* bare InP(110), surface P atom (bonded to 3 In, and to Mo of the adsorbate; 0.3 Å below the adsorbate-free surface's top heavy atom) beside intact adsorbed MoO2Cl2, coverage 0.68 per nm²: HSE06 ΔSCF on r2SCAN+rVV10 geometries (remark: its lab check passed, but had no case like this) core-level P 2p3/2 binding energy (from the vacuum level of the adsorbate-free surface, calibrated to one measured line) 133.82 eV, core-level P 2p3/2 binding-energy shift (relative to the substrate's own line) 0.48 eV